Simulation summary

DD-r²SCANH with spin-orbit coupling gives InB3O6 [#5] a computed bandgap energy of 7.62 eV.
HSE06 predicts that HgGeS [#11] has a computed bandgap energy of 0.11 eV.